Simulation summary

At the PBE0-D3(BJ)//ωB97X-D3(BJ) level, the H-loss channel giving CF2C⁻ in DEA to gaseous CF2=CH (parent molecule: 2,2-difluorovinyl radical) (remark: not checked against measurements) shows a 0 K thermochemical threshold energy of 2.14 eV.
According to r²SCAN on HSE06 geometries, a B atom occupying a Si lattice site neighboring an O vacancy (BSi–VO) in Si2N2O (Cmc21) (charge 0, spin 1/2, about C1 symmetry, nucleus: O with 2 Si at 1.62 Å, 4.21 Å from the atom with the most spin) has an eQV_zz/h at the ¹⁷O nucleus of -5.11 MHz and a Voronoi spin population of the atom of 0.005 electrons.
At the LC-ωPBE-D3(BJ)/SMD//B3LYP-D4 level, the aqueous cleavage of the Si-N bond of Si(NH2)3-NHSiH3 (a cluster model of silicon nitride) by H3PO4 with H3O⁺ (3 further explicit waters, etchant at 1 mol/L, its parts already together, associative path) (remark: this method missed its lab check) shows a free energy of the product complex with respect to the isolated reactants at 25 °C of -139.1 kJ/mol.
According to r2SCAN, monoclinic (P21/c) HfO2 with In on 6.25% of the cation sites and compensating vacancies on 1.56% of the O sites (stress-free, one quasi-random Hf30In2O63 cell) (remark: not checked against measurements) has an E − E_Pca2_1 of -59.2 meV per formula unit.
According to r2SCAN, an O atom (bonded to 1 In, 1 Ga and 1 Zn; 3.49 Å from the defect) at an O vacancy (charge +2; the missing O was bonded to 3 In; nearest metals In at 2.1 Å, In at 2.2 Å, In at 2.2 Å, Zn at 3.0 Å and In at 3.2 Å) in amorphous InGaZnO4 (remark: such values missed their lab check; a learned potential made the glass) has a ¹⁷O NMR quadrupolar coupling parameter C_Q of 5.16 MHz and an EFG tensor asymmetry of 0.78.
According to rev-vdW-DF2//r²SCAN+rVV10, the reaction [C6H5N]H* + InMe3 → [C6H5N]InMe2* + CH4 (InMe3 = trimethylindium) at a full inhibitor layer of aniline (bound by aniline → C6H6N* + ½ H2; 2.6 per nm²) on bare Mo(110) slab (1.54 nm² supercell) (remark: not checked against measurements; its electronic state is in doubt) has an activation barrier from the adsorbed state of 1.45 eV.
At the ωB97M-V without VV10//ωB97X-D3(BJ) level, gaseous ZnMe(SMe) (name: (methanethiolato)(methyl)zinc) shows a dipole moment μ of 1.72 D.
At the LAK on r²SCAN geometries level, an O atom (bonded to 3 Ga; 3.35 Å from the defect) at interstitial H (charge +1; as a hydroxyl; nearest metals Ga at 2.3 Å, Ga at 2.3 Å, Ga at 2.5 Å, Ga at 2.9 Å and In at 3.2 Å) in amorphous In-Ga oxide (In:Ga = 1:1) (remark: such values missed their lab check; a learned potential made the glass) shows a ¹⁷O NMR quadrupolar coupling parameter C_Q of 5.18 MHz.